Simulation summary

crystal & symmetry & system & theory & remark & ΔE$_{sub}$ [eV] \\
\hline
YSc$_4$CuS$_8$ & R3m & $\mathrm{Br_{S}}$ center (next to 1 Cu and 3 Sc), 1 of 16 replaced & BEEF-vdW & doubtful: it includes the strain energy of another functional's geometry & 0.4 \\